Computed values

Formula	Symmetry	System	Functional	Remark	Result
cubic ZnPtHfMg	F-43m	-	r²SCAN	-	calculated density 11.40 g/cm3; atomization energy per atom 4.49 eV/atom; DOS at E_F 0.483 per eV per atom
monoclinic Mn6B2C	C2/m	-	r²SCAN	-	calculated density 6.53 g/cm3; energy above the convex hull of competing phases 109 meV atom⁻¹; atomization energy per atom 4.51 eV/atom; DOS at E_F 0.48 per eV per atom
tetragonal Be3TeSe2	I-4m2	Li(Be)	the study of a defect (r²SCAN+rVV10, against HSE06's band edges, with one trapped carrier's self-interaction removed)	-	E_form (mid-gap Fermi level, growth conditions favoring the defect) 0.33 eV
rhombohedral yttrium(II) oxide	R-3m	-	r²SCAN	-	E_f -3.1 eV/atom
tetragonal BiCaRb4I3	P4/nmm	-	r²SCAN+rVV10	-	E_f -1.4 eV/atom
tetragonal ZrThSb(001) surface	P4/nmm	-	r²SCAN	-	γ_surf 1.2 J/m^2
Ca3Sc8Ga3S16	R-3m	-	r²SCAN+rVV10	-	calculated density 3.12 g/cm3; energy above the convex hull of competing phases 92 meV atom⁻¹; atomization energy per atom 5.23 eV/atom; DOS at E_F 0.20 per eV per atom
chalcopyrite copper gallium disulfide(111) surface	-	-	r²SCAN	may be polar	γ_surf 0.7 J/m^2
monoclinic WZr8Sc3N12	C2/m	-	r²SCAN	-	E_f -1.9 eV/atom
tetragonal WCa4Sb4O13	P4/m	-	HSE06	-	calculated energy band gap 2.0 eV
tetragonal Ti4GeBi2	I4/mcm	-	r²SCAN	-	calculated density 8.11 g/cm3; energy above the convex hull of competing phases 17 meV atom⁻¹; atomization energy per atom 4.30 eV/atom; DOS at E_F 0.56 per eV per atom
Ag4Bi4O4S5	I4/mmm	-	r²SCAN+rVV10	-	E_f -0.6 eV/atom
orthorhombic Sn2InCuCo2Ta2Hf(110) surface	Imm2	no spin	r²SCAN	-	γ_surf 2.2 J/m^2
Zn5Al3CrTa3N12	Pc	-	r²SCAN	-	E_f -0.9 eV/atom
Ca2Bi12Se7S14	R-3	-	r²SCAN+rVV10	-	atomic volume 27 Å³/atom
Cs2LuF5	Cmcm	-	r²SCAN	-	E_f -3.7 eV/atom
cubic Ni3Hf3Sb4(110) surface	I-43d	another cut, no spin	r²SCAN	may be polar	γ_surf 1.5 J/m^2
V3WNi2N	Fd-3m	-	r²SCAN	-	compression modulus 261 GPa
Y3Cu2Ga	P-3m1	-	r²SCAN	-	net magnetic moment μ 0.0 μB per atom
tetragonal Pr2VO8As	I-4m2	-	r²SCAN	4f levels left out	calculated energy band gap 3.9 eV
orthorhombic Ir3CsO6	Cmcm	-	r²SCAN	-	weighted surface energy of the Wulff shape 0.57 J/m^2; fractional area of the dominant set of symmetry-equivalent faces on the Wulff polyhedron 59 %; ECS flatness 3.16; elongation of the equilibrium crystal habit 1.02; degree of sphericity of the equilibrium crystal habit 0.75; formation energy of a 5 nm nanoparticle -0.857 eV/atom
InNbN2	P63/mmc	-	HSEsol	-	atomic volume 11 Å³/atom
orthorhombic Zr3C2	Fddd	-	r²SCAN	-	net magnetic moment μ 0.0 μB per atom
tetragonal ZrSc2CsTe2(001) surface	P4/mmm	-	r²SCAN	-	workfunction 1.9 eV